Simulation summary

* Cd3 Hg1 Se4 (Pmc2₁), neutral Hg-on-Cd antisite defect (site 1 of 2), supercell of 32 atoms: HSE06 mean outward relaxation of the nearest neighbours around the defect 0.012 Å, largest displacement magnitude among host-lattice atoms 0.014 Å
* bcc Fe: PBEsol density of states within about 0.2 eV of the Fermi energy 0.954 states/eV per atom, mean carrier speed at the Fermi energy 4.169 10⁵ m/s, spin polarization ratio near the Fermi energy 43.90 %, highest spin moment of any atom 2.071 Bohr magnetons, E_MAE (easy axis > 0) 0.000 meV atom⁻¹, MAE per unit volume (positive for easy-axis anisotropy) 0.000 MJ/m³ [expt.: ordered moment = 2.18 μB (for Fe, spin moment, 3d plus 4s, neutron diffraction), magnetic anisotropy constant = 0.048 MJ/m³ (bcc, 300 K)]
* Cd1 Mg1 S1 Se1(110) (P4/mmm), film thickness 8.2 Å: r²SCAN+SOC (remark: doubtful: it includes the strain energy of another functional's geometry) surface energy σ 0.34 J m-2
* Ca1 O6 Sr2 Ta1 (P2₁/c), Ca-site La, 1-in-4 replacement: r2SCAN density of states within about 0.4 eV of the Fermi energy 0.881 states/eV per atom
* Ba5 Ga5 Si1 (P6̄m2), neutral Si-on-Ga antisite defect (4-fold site), supercell of 33 atoms: PBEsol density of states within about 0.4 eV of the Fermi energy 0.421 states/eV per atom
* C1 Nb1 V2 (Cmcm), vanadium-site W, 1-in-12 replacement: TPSS density of states within about 0.4 eV of the Fermi energy 0.480 states/eV per atom
* As3 In8 Sb5 (P1̄): HSE06 ΔE_f -0.02 eV per atom
* Ba1 Cd1 O1 S1, film with its surfaces parallel to the (112̄0) planes, ~8 Å thick, indexed on the ordered crystal's axes: SG4 IP 4.43 eV
* TaGe2 (P6222), (11-20) surface, 9.1 Å film: PBEsol (remark: doubtful) density of states within about 0.2 eV of the Fermi energy 0.342 states/eV per atom
* Co1 Ni2 Pd1 (R3m): EAM (force field) lowest zone-center optical phonon frequency (negative if imaginary) 70.07 1/cm
* C1 Hf1 Ti2 (Cmmm): r2SCAN ΔE_f -0.54 eV per atom
* S1 Se1 Te2 Zn4 (P1): PBEsol lattice parameter a 4.092 Å, unit cell dimension b 7.058 Å, c-axis lattice parameter 7.854 Å, mass per unit volume 5.374 g/cm^3, average nearest-neighbor distance 2.441 Å, average distance d_avg from Zn to the 4 nearest atoms 2.511 Å
* Mo2 S1 Te3 (C2/m), 2D sheet, 3-layer slab: HISS+SOC computed energy band gap 1.07 eV
* Ba1 Pt1 Zn1 (P6₃/mmc), Zn-site In, 1-in-12 replacement: MS-B86bl (remark: doubtful: it includes the strain energy of another functional's geometry) substitutional energy 0.12 eV
* Mo2 S1 Se3, 2D sheet: r²SCAN+D3(BJ) (remark: doubtful) electron affinity 4.23 eV
* Ga1 Ni6 Ta1 (P6̄m2), neutral interstitial O atom, vs. pure elements, 24 atoms/cell: PBEsol formation energy E_f -0.27 eV